Computed values

| crystal | system | functional | closest C-W approach [Å] | Bader charge on the carbon solute [e] | expansion normal to the boundary relative to the clean boundary [Å] |
|---|---|---|---|---|---|
| C at the Σ9 (114)[1-10] symmetric tilt boundary in body-centred cubic W | interstitial occupancy, solute areal density of 1.17×10¹⁴ cm⁻² | r²SCAN | 2.19 | -1.65 | 0.03 |